monoclinic Al$_{2}$CoSi$_{2}$ (C2/m), (010) surface, 5.5 Å film by HISS => average DOS within approximately ±0.2 eV of the Fermi level 0.263 states/eV per atom
tetragonal AuMn$_{2}$Zr$_{3}$ (P4/mmm), (110) surface, 8.9 Å film by PBEsol => γ$_{surf}$ 1.91 J/m²
tetragonal AlCuMg$_{2}$Se$_{4}$ (I$\bar{4}$2m) by evGW0@r2SCAN => calculated largest spacing between adjacent energy levels near the Fermi level 2.529 eV, calculated energy gap between occupied and unoccupied states 2.529 eV
CuPS (Pnma) by HSE06 (remark: doubtful) => calculated minimum vertical band gap 0.722 eV
trigonal Mg$_{2}$BaP$_{2}$O$_{8}$ (P$\bar{3}$), (10$\bar{1}$1) surface, 12.0 Å film by HISS => calculated minimum vertical band gap 6.845 eV
orthorhombic CaBa$_{2}$F$_{6}$ (Immm) by PET-MAD-S 1.6 (machine-learned potential) => average volume per atom 17.5 Å3/atom
monoclinic Ge$_{8}$S$_{3}$SeTe$_{4}$ (Cm), antimony-on-germanium substitution (Sb$_{\mathrm{Ge}}$) (site 6 of 8), 4.17% Sb by r2SCAN => calculated largest spacing between adjacent energy levels near the Fermi level 0.374 eV, calculated energy gap between occupied and unoccupied states 0.000 eV
SiS2, (010) film, about 12 Å thick by TASK => ionization energy 7.05 eV
Rh2CoAl (Fm-3m), (110) surface, 4.2 Å film by rMS-RPBEl (remark: doubtful: it includes the strain energy of another functional's geometry) => γ$_{surf}$ 2.06 J/m²
tetragonal Bi$_{2}$Ba$_{4}$O (I4mm), (100) surface, 5.2 Å film by PBEsol+D3(BJ) => conduction band minimum below the vacuum level 0.31 eV
orthorhombic CdPb$_{2}$S$_{3}$ (Cmcm), (001) surface, 8.7 Å film by MS1 => conduction band minimum below the vacuum level 3.33 eV
tetragonal Rh$_{2}$MgCa$_{2}$ (P4/mbm) by SevenNet-0 (machine-learned potential) => lowest ω$_{opt}$(Γ) (< 0 if imaginary) 37.22 cm⁻¹
AlTiSiN (P63mc), (11-20) surface, 5.7 Å film by PBEsol (remark: doubtful: the cells may differ in a second way, such as a distortion that only some of them made, so their differences needn't come from the stated change) => γ$_{surf}$ 0.97 J/m²
orthogersdorffite (nickel arsenic sulfide), (010) surface, 5.6 Å film by PBEsol => calculated band gap 0.00 eV
tetragonal AlCr$_{5}$ (P4/mmm), (101) surface, 5.5 Å film by r2SCAN (remark: doubtful) => calculated band gap 0.00 eV
cubic InCu$_{2}$Mg (Fm$\bar{3}$m) by HSE06 (remark: doubtful: it includes the strain energy of another functional's geometry) => E$_{form}$ -0.15 eV per atom